Calculated properties

DFT-PBEsol predicts that a single Ir adatom at a B-type step on Ir(111) with Co in every other edge site (remark: the adatom is metastable, as it's lower once it enters or rearranges the surface; the added element's arrangement is assumed) has a nearest-neighbor Ir distance at the step foot of 2.51 angstrom, a Bader partial charge at the base of the step of -0.13 e and a size of the Hirshfeld local spin moment at the step foot of 0.22 Bohr magnetons.